When MgS2Sn [P4/mmm] is calculated with PET-OMat-S (machine-learned potential), the bulk elastic modulus is 63 GPa. We ran PBE+D3(BJ) on Janus SnSSe [P3m1] and found that its bulk elastic modulus is 35 GPa.